DFT results

BaHfOS<sub>2</sub> (P4/mmm, #123)
functional: DFT (r2SCAN)
electron effective mass m<sub>n</sub>* (density of states): 0.47 m₀
effective density of states in the conduction band at room temperature: 8e+18 cm^-3
CB1–CB2 separation: 1.29 eV
hole eff. mass: 1.2 m₀
DOS effective mass m*<sub>DOS</sub> (holes): 1.8 m₀
300 K effective density of valence-band states N<sub>V</sub>: 6.1e+19 cm^-3

lithium iron nitride (LiFeN) (Pnma, #62)
functional: DFT (r2SCAN)
electron effective mass m<sub>n</sub>* (density of states): 1.1 m₀
effective density of states in the conduction band at room temperature: 3e+19 cm^-3
CB1–CB2 separation within the CBM spin channel: 0.56 eV
hole eff. mass: 3.9 m₀
DOS effective mass m*<sub>DOS</sub> (holes): 10 m₀
300 K effective density of valence-band states N<sub>V</sub>: 8.4e+20 cm^-3

actinium aluminum rhodium oxide (Ac<sub>3</sub>Al<sub>2</sub>RhO<sub>9</sub>) (P-3m1, #164)
functional: DFT (r2SCAN)
electron effective mass m<sub>n</sub>* (density of states): 2.7 m₀
effective density of states in the conduction band at room temperature: 1.1e+20 cm^-3
CB1–CB2 separation: 0.57 eV
hole eff. mass: 3.1 m₀
DOS effective mass m*<sub>DOS</sub> (holes): 11 m₀
300 K effective density of valence-band states N<sub>V</sub>: 9.3e+20 cm^-3

NiCl<sub>2</sub>·2H<sub>2</sub>O (C2/m, #12)
functional: r²SCAN+U+rVV10
electron effective mass m<sub>n</sub>* (density of states): 6.7 m₀
effective density of states in the conduction band at room temperature: 4.3e+20 cm^-3
CB1–CB2 separation within the CBM spin channel: 0.55 eV
hole eff. mass: 1.5 m₀
DOS effective mass m*<sub>DOS</sub> (holes): 6.5 m₀
300 K effective density of valence-band states N<sub>V</sub>: 4.2e+20 cm^-3

cesium lanthanum zinc bromide (CsLaZn<sub>2</sub>Br<sub>8</sub>) (R-3, #148)
functional: r²SCAN+rVV10
electron effective mass m<sub>n</sub>* (density of states): 31 m₀
effective density of states in the conduction band at room temperature: 4.4e+21 cm^-3
CB1–CB2 separation: 0.01 eV
hole eff. mass: 5.9 m₀
DOS effective mass m*<sub>DOS</sub> (holes): 8.9 m₀
300 K effective density of valence-band states N<sub>V</sub>: 6.6e+20 cm^-3

copper platinum fluoride (CuPtF<sub>6</sub>) (Cc, #9)
functional: DFT (r2SCAN)
electron effective mass m<sub>n</sub>* (density of states): 11 m₀
effective density of states in the conduction band at room temperature: 9.2e+20 cm^-3
CB1–CB2 separation within the CBM spin channel: 0.00 eV
E<sub>CBM</sub>(opposite spin) − E<sub>CBM</sub>: 1.23 eV
hole eff. mass: 31 m₀
DOS effective mass m*<sub>DOS</sub> (holes): 14 m₀

ClF<sub>4</sub>Na<sub>5</sub> (C2/m, #12)
functional: DFT (r2SCAN)
electron effective mass m<sub>n</sub>* (density of states): 0.54 m₀
effective density of states in the conduction band at room temperature: 9.9e+18 cm^-3
CB1–CB2 separation: 2.05 eV
hole eff. mass: 1.4 m₀
DOS effective mass m*<sub>DOS</sub> (holes): 9.1 m₀
300 K effective density of valence-band states N<sub>V</sub>: 6.9e+20 cm^-3

C12H26O2 (P21/c)
functional: r²SCAN+rVV10
electron effective mass m<sub>n</sub>* (density of states): 3.8 m₀
effective density of states in the conduction band at room temperature: 1.8e+20 cm^-3
CB1–CB2 separation: 0.00 eV
hole eff. mass: 10 m₀
DOS effective mass m*<sub>DOS</sub> (holes): 8.0 m₀
300 K effective density of valence-band states N<sub>V</sub>: 5.7e+20 cm^-3

SrCa2SbO6 (P1)
functional: DFT (r2SCAN)
electron effective mass m<sub>n</sub>* (density of states): 18 m₀
effective density of states in the conduction band at room temperature: 1.9e+21 cm^-3
CB1–CB2 separation within the CBM spin channel: 3.37 eV
hole eff. mass: 9.7 m₀
DOS effective mass m*<sub>DOS</sub> (holes): 16 m₀
300 K effective density of valence-band states N<sub>V</sub>: 1.7e+21 cm^-3

CsYP2Se5S2 (C2)
functional: r²SCAN+rVV10
electron effective mass m<sub>n</sub>* (density of states): 0.59 m₀
effective density of states in the conduction band at room temperature: 1.2e+19 cm^-3
CB1–CB2 separation: 0.72 eV
hole eff. mass: 1.6 m₀
DOS effective mass m*<sub>DOS</sub> (holes): 1.6 m₀
300 K effective density of valence-band states N<sub>V</sub>: 5.3e+19 cm^-3

Cu2TeS3 (Cc)
functional: DFT (r2SCAN)
electron effective mass m<sub>n</sub>* (density of states): 1.1 m₀
effective density of states in the conduction band at room temperature: 2.8e+19 cm^-3
CB1–CB2 separation: 0.21 eV
hole eff. mass: 1.5 m₀
DOS effective mass m*<sub>DOS</sub> (holes): 2.2 m₀
300 K effective density of valence-band states N<sub>V</sub>: 8.1e+19 cm^-3

RbLi2Be2H7 (#62)
functional: DFT (r2SCAN)
electron effective mass m<sub>n</sub>* (density of states): 1.1 m₀
effective density of states in the conduction band at room temperature: 3e+19 cm^-3
CB1–CB2 separation: 0.00 eV
hole eff. mass: 2.1 m₀
DOS effective mass m*<sub>DOS</sub> (holes): 2.1 m₀
300 K effective density of valence-band states N<sub>V</sub>: 7.8e+19 cm^-3

C14H11ErN2O11 (P-1, No. 2)
functional: r²SCAN+rVV10
electron effective mass m<sub>n</sub>* (density of states): 5.3 m₀
effective density of states in the conduction band at room temperature: 3.1e+20 cm^-3
CB1–CB2 separation: 0.15 eV
hole eff. mass: 44 m₀
DOS effective mass m*<sub>DOS</sub> (holes): 16 m₀
300 K effective density of valence-band states N<sub>V</sub>: 1.6e+21 cm^-3

sodium lithium titanium sulfide (Na<sub>2</sub>Li<sub>2</sub>TiS<sub>4</sub>) (I-42m, #121)
functional: DFT (r2SCAN)
electron effective mass m<sub>n</sub>* (density of states): 4.1 m₀
effective density of states in the conduction band at room temperature: 2.1e+20 cm^-3
CB1–CB2 separation: 0.01 eV
hole eff. mass: 3.2 m₀
DOS effective mass m*<sub>DOS</sub> (holes): 10 m₀
300 K effective density of valence-band states N<sub>V</sub>: 8.1e+20 cm^-3

Rb5AgAs2 (P63/mmc)
functional: r²SCAN+rVV10
electron effective mass m<sub>n</sub>* (density of states): 0.24 m₀
effective density of states in the conduction band at room temperature: 2.9e+18 cm^-3
CB1–CB2 separation: 0.76 eV
hole eff. mass: 2.2 m₀
DOS effective mass m*<sub>DOS</sub> (holes): 4.2 m₀
300 K effective density of valence-band states N<sub>V</sub>: 2.2e+20 cm^-3

BBiGa<sub>2</sub>O<sub>6</sub> (C2/c, #15)
functional: DFT (r2SCAN)
electron effective mass m<sub>n</sub>* (density of states): 3.1 m₀
effective density of states in the conduction band at room temperature: 1.4e+20 cm^-3
CB1–CB2 separation: 0.99 eV
hole eff. mass: 2.8 m₀
DOS effective mass m*<sub>DOS</sub> (holes): 4.4 m₀
300 K effective density of valence-band states N<sub>V</sub>: 2.3e+20 cm^-3